Fm-3m Pb(100) on Pm-3m KZnF3(100), fit 2 | r2SCAN+rVV10 | shortest interatomic distance across the interface 3.01 Å | interfacial dipole -0.359 eV
MgAg(110) (Pm-3m)/Si3Ge(112) (P-4m2) [diamond structure (110)] interface | r2SCAN+rVV10 | shortest interatomic distance across the interface 2.59 Å | interfacial dipole -0.680 eV
PtSi(011) (Pnma)/CdSe(10-10) (P6_3mc) interface | r2SCAN+rVV10 | shortest interatomic distance across the interface 2.34 Å | interfacial dipole 0.205 eV
P63/mmc VP(10-10) on I4/mmm Ca2ZnN2(110) | r2SCAN+rVV10 | shortest interatomic distance across the interface 1.73 Å | interfacial dipole 2.17 eV
C(0001) (P6_3/mmc)/Ba3As2O8(0001) (R-3m) interface | r2SCAN+rVV10 | shortest interatomic distance across the interface 3.23 Å | interfacial dipole 0.0682 eV
Co(0001) (P6_3/mmc)/SrZnO2(001) (Pnma) interface | r2SCAN+rVV10 | shortest interatomic distance across the interface 1.97 Å | interfacial dipole 1.58 eV
W(110) (Im-3m)/Pb3O4(110) (Pbam) interface | r2SCAN+rVV10 | shortest interatomic distance across the interface 1.79 Å | interfacial dipole 0.952 eV
MoO2(10-1) (P2_1/c)/CaP(10-10) (P-62m) interface | r2SCAN+rVV10 | shortest interatomic distance across the interface 2.18 Å | interfacial dipole 1.92 eV
In(110) (I4/mmm)/LaNi2(100) (Fd-3m) interface, coincidence cell 3 | r2SCAN+rVV10 | shortest interatomic distance across the interface 2.55 Å | contact potential 1.12 eV
SrHg(110) (Pm-3m)/BAs(110) (F-43m) interface | r2SCAN+rVV10 | shortest interatomic distance across the interface 2.50 Å | interfacial dipole -2.13 eV
Pnma GdGaO3(100) on P3221 SiO2(10-10), fit 2 | r2SCAN+rVV10 | shortest interatomic distance across the interface 1.64 Å
InP(110) (F-43m)/Ge(100) (Fd-3m) interface, coincidence cell 2 | r2SCAN+rVV10 | shortest interatomic distance across the interface 2.29 Å | interfacial dipole -0.0338 eV
Pm-3m CuAu3(110) on Fdd2 Ba3P4(010), fit 3 | r2SCAN+rVV10 | shortest interatomic distance across the interface 2.26 Å | interfacial dipole 1.99 eV
TiSi2(010) (Cmcm)/CsHgF3(100) (Pm-3m) interface | r2SCAN+rVV10 | shortest interatomic distance across the interface 1.85 Å | interfacial dipole -0.863 eV
Ti3Se4(10-10) (P6_3/m)/ScAl3N4(010) (Cm) [wurtzite (11-20)] interface | r2SCAN+rVV10 | shortest interatomic distance across the interface 1.91 Å | interfacial dipole 0.952 eV
Ta2B(001) (I4/mcm)/Sb2Se3(100) (Pnma) interface | r2SCAN+rVV10 | shortest interatomic distance across the interface 2.54 Å | interfacial dipole 0.268 eV
YMg(100) (Pm-3m)/BaSrTi2O6(110) (I4mm) [perovskite (100)] interface | r2SCAN+rVV10 | shortest interatomic distance across the interface 2.37 Å | interfacial dipole -1.00 eV
YPt2(111) (Fd-3m)/ZrO2(111) (Fm-3m) interface | r2SCAN+rVV10 | shortest interatomic distance across the interface 2.17 Å | interfacial dipole -0.204 eV
Cmmm Ta5B6(010) on Pm-3m TbHg(110) | r2SCAN+rVV10 | shortest interatomic distance across the interface 2.45 Å
Ta(100) (Im-3m)/MgO(100) (Fm-3m) interface | r2SCAN+rVV10 | shortest interatomic distance across the interface 2.44 Å | interfacial dipole 2.42 eV
CuAu3(100) (Pm-3m)/Cu2WS4(001) (I-42m) interface | r2SCAN+rVV10 | shortest interatomic distance across the interface 2.31 Å | interfacial dipole 0.433 eV
Ti(10-11) (P6_3/mmc)/AgAuF4(100) (I4/mcm) interface | r2SCAN+rVV10 | shortest interatomic distance across the interface 1.84 Å | interfacial dipole -1.84 eV
TaSi2(10-11) (P6_422)/Sr2NI(11-20) (R-3m) interface, coincidence cell 3 | r2SCAN+rVV10 | shortest interatomic distance across the interface 1.70 Å | interfacial dipole 2.98 eV
TiC(100) (Fm-3m)/CdS(10-10) (P6_3mc) interface | r2SCAN+rVV10 | shortest interatomic distance across the interface 2.42 Å | interfacial dipole -0.922 eV